| compound | system | theory | remark | result |
|---|---|---|---|---|
| dried non-crystalline SiO$_{2}$ featuring exposed, strained Si sites and free OH groups at an areal density of 1.4 nm⁻² | reaction SiCl4 → SiCl3* + Cl* (opening one of the surface's Si-O bonds), cell footprint 1.45 nm², gas pressure set to 10 Pa | transition-state theory on ωB97M-V//r2SCAN+rVV10 | r2SCAN+rVV10 missed its lab check on sticking probabilities; one patch of a glass that a learned potential made; the product can fall back, so it assumes a further step that takes 1 s; the slab has a lower form | log10(r$_{net}$ / s⁻¹) per site at 150 °C, competing reactions neglected -1.9; log10(r$_{net}$ / s⁻¹) per site at 250 °C, competing reactions neglected -1.6; log10(r$_{net}$ / s⁻¹) per site at 350 °C, competing reactions neglected -1.8; log10(r$_{net}$ / s⁻¹) per site at 450 °C, competing reactions neglected -3.1 |
| bare a-Al$_{2}$O$_{3}$ | reaction aniline → NHPh* + H* (by N-H scission), cell footprint 1.11 nm², gas pressure set to 10 Pa | transition-state theory on r2SCAN+rVV10 | this method missed its lab check on sticking probabilities; one patch of a glass that a learned potential made; the product can fall back, so it assumes a further step that takes 1 s | log10(r$_{net}$ / s⁻¹) per site at 150 °C, competing reactions neglected 0.8; log10(r$_{net}$ / s⁻¹) per site at 250 °C, competing reactions neglected 0.7; log10(r$_{net}$ / s⁻¹) per site at 350 °C, competing reactions neglected 0.2; log10(r$_{net}$ / s⁻¹) per site at 450 °C, competing reactions neglected -1.5 |
| a-Si$_{3}$N$_{4}$ surface bearing 4.3 NH$_{2}$ groups and 4.3 NH groups per nm² | reaction N-H* + MoO2Cl2 → N-MoO2Cl* + HCl at a full inhibitor layer of butanoic acid (bound by nPrCOOH + NH2* → C4H7O2* + NH3; 4.3 per nm²), less one molecule per cell,, cell footprint 1.16 nm², gas pressure set to 10 Pa | transition-state theory on optB88-vdW//r2SCAN+rVV10 | not checked against measurements; its edge-sharing tetrahedra may be unusually reactive; one patch of a glass that a learned potential made; the slab has a lower form; with estimated vibrations | log10(r$_{net}$ / s⁻¹) per site at 250 °C, competing reactions neglected -5.4; log10(r$_{net}$ / s⁻¹) per site at 400 °C, competing reactions neglected -4.4; log10(r$_{net}$ / s⁻¹) per site at 550 °C, competing reactions neglected -3.7 |
| bare Ru(0001) | reaction [C2F3O2]* + Ru(tmm)(CO)3 → [C2F3O2]Ru(tmm)(CO)2* + CO (Ru(tmm)(CO)3 = tricarbonyl(trimethylenemethane)ruthenium) at a full inhibitor layer of CF3COOH (bound by CF3COOH → C2O2F3* + ½ H2; 6.3 per nm²), less one molecule per cell,, 1.57 nm² cell, gas at 10 Pa | transition-state theory on optB88-vdW//r2SCAN+rVV10 | not checked against measurements; a higher saddle may lie on the way; an unconfirmed saddle; the separated products may be too high; with estimated vibrations | log10(r$_{net}$ / s⁻¹) per site at 150 °C, competing reactions neglected -26.6; log10(r$_{net}$ / s⁻¹) per site at 250 °C, competing reactions neglected -21.8; log10(r$_{net}$ / s⁻¹) per site at 350 °C, competing reactions neglected -18.4 |
| bare W(110) | reaction Hf(OtBu)4 → Hf(OtBu)3* + OtBu* (Hf(OtBu)4 = tetrakis(tert-butoxo)hafnium) at a full inhibitor layer of 3-hexyne (bound by hexyne → C6H9* + ½ H2; 3.4 per nm²), 1.48 nm² cell, gas at 10 Pa | transition-state theory on optB88-vdW//r2SCAN+rVV10 | not checked against measurements; a surface atom is drawn up, over an unknown barrier; from a constrained structure, not a true saddle; the final products' energy is unknown; with estimated vibrations | log10(r$_{net}$ / s⁻¹) per site at 150 °C, competing reactions neglected -56.6; log10(r$_{net}$ / s⁻¹) per site at 250 °C, competing reactions neglected -47.2; log10(r$_{net}$ / s⁻¹) per site at 350 °C, competing reactions neglected -40.7 |